Within DD-PBE0 on HSE06 geometries, vanadium (V, which isn't a vacancy) on Si's site next to interstitial F in 4H-SiC (P63mc) (4H polytype, charge -2, spin 1, on the hexagonal site of Si, about Cs symmetry, nucleus: Si with 4 C at 1.81 to 1.91 Å, 3.1 Å from the atom with the most spin, mean of 2 alike) (remark: the isotropic part lacks core polarization) is found to have an isotropic ²⁹Si hyperfine coupling a of -10.7 MHz and an axial ²⁹Si hyperfine coupling b (A∥ = a + 2b) of -0.67 MHz.
Within HSE06 hybrid DFT, a substitutional platinum atom complexed with a substitutional bismuth atom in diamond cubic Si (charge 0, spin 1/2, about Cs symmetry, nucleus: Si with 4 Si at 2.35 to 2.36 Å, 5.6 Å from the atom with the most spin) (remark: the ground state is unsure; the isotropic part lacks core polarization) is found to have an isotropic ²⁹Si hyperfine coupling a of -29.8 MHz and an axial ²⁹Si hyperfine coupling b (A∥ = a + 2b) of -4.05 MHz.
Within DD-PBE0 on HSE06 geometries, Mg on Si's site next to Ti on Si's site in beta-Si3N4 (P63/m) (charge -1, spin 1/2, about C1 symmetry, nucleus: Si with 4 N at 1.72 to 1.74 Å, 1.74 Å from the atom with the most spin, the lower in isotropic coupling's size of 2 such) (remark: the isotropic part lacks core polarization) is found to have an isotropic ²⁹Si hyperfine coupling a of 28.1 MHz and an axial ²⁹Si hyperfine coupling b (A∥ = a + 2b) of 0.41 MHz.
A manganese interstitial defect in zinc-blende SiGe (F-43m) (an ordered alloy, charge +1, spin 2, about C3v symmetry, nucleus: Si with 4 Ge at 2.39 to 2.46 Å and 1 Mn at 2.52 Å, 2.52 Å from the atom with the most spin, mean of 3 alike) was studied in PBEsol on HSE06 geometries (remark: the isotropic part lacks core polarization), where its isotropic ²⁹Si hyperfine coupling a equals 4.33 MHz and its axial ²⁹Si hyperfine coupling b (A∥ = a + 2b) equals 1.11 MHz.